Simulation summary

Formula; Space group; Case; Theory; Remark; Maximum spin magnetic moment on a single atom [Bohr magnetons]; experiment
A-type Y2O3; P-3m1; N incorporated on the O sublattice (6-fold site), 1-in-18 replacement; hybrid DFT (HSE06); doubtful: differences from other cells or methods may come from unequal k-meshes, smearings or other settings; 0.823; -
GdNbO4; C2/c; (110) surface, 4.8 Å film; HSEsol; -; 6.901; -
CsMnAs; P4/nmm; -; DFT-PBEsol; -; 3.295; -
MgCo; Fd-3m; neutral vacancy on the Mg sublattice, calculated in a cell of 24 atoms; TM; -; 1.692; -
HfV2MoO6; R3; -; MS2; -; 1.913; -
MnSn2O2Cl2; C2/m; -; DFT (LDA); not the ground state; 4.324; -
ordered BaZr0.5Ti0.5O3; P4mm; Bi incorporated on the Zr sublattice, 1-in-4 replacement; rMS-RPBEl; -; 0.202; -
EuCuGa3; I4mm; (1 0 0) surface plane, 8.4 Å slab; DFT-PBEsol; not the ground state; 6.831; -
La3Mn2Sb3O14; R-3m; -; r²SCAN+rVV10; -; 4.393; -
Ge3N4; P31c; Cr incorporated on the Ge sublattice (site 2 of 2), 1-in-12 replacement; DFT (r2SCAN); doubtful: two programs disagree under PBEsol; 1.633; -
Cd6MgMnS4Se4; P2/m; -; hybrid DFT (HSE06); -; 4.471; -
Ti4MnSe8; R-3m; -; hybrid DFT (HSE06); -; 4.569; -
CrSeI; Pmmn; sheet, 3 layers; HSEsol; -; 3.140; -
NiF3; R-3; (11-20) surface plane, 7.2 Å slab; vdW-DF; -; 0.842; -
Na2SVO4F3; P-1; -; r²SCAN+rVV10; -; 1.627; -
AcScO3; Imma; Zr incorporated on the Ac sublattice, 1-in-8 replacement; hybrid DFT (HSE06); doubtful: differences from other cells or methods may come from unequal k-meshes, smearings or other settings; 0.488; -
Ba2HfOS3; Immm; P substituting for S (next to 1 Hf), 1 in 15; DFT (r2SCAN); doubtful; 0.553; -
MnFe2Al; I4/mmm; -; DFT (r2SCAN); -; 2.648; -
CaTi2O4-type Fe3O4; -; -; HISS; -; 4.016; Fe3O4 (Fd-3m): ordered moment = 4 μB (powder, for Fe, 298 K, A (tetrahedral) site, room temperature uncertain)
ErH3O3; P63/m; -; hybrid DFT (HSE06); not the ground state; 2.959; -
PuMn2Si2; I4/mmm; (1 0 0) surface plane, 3.8 Å slab; DFT (LDA); doubtful: the result may have an error that comes from the set-up or the analysis; 1.778; -
cotunnite HfO2; -; Mn incorporated on the Hf sublattice, 1-in-8 replacement; hybrid DFT (HSE06); doubtful: differences from other cells or methods may come from unequal k-meshes, smearings or other settings; 2.805; -
langasite-type Pb3Mn3P2TeO14; -; -; vdW-DF2; not the ground state; 4.396; -
MgMnF4; C2/c; (1 1 0) surface plane, 9.2 Å slab; hybrid DFT (HSE06); -; 4.473; -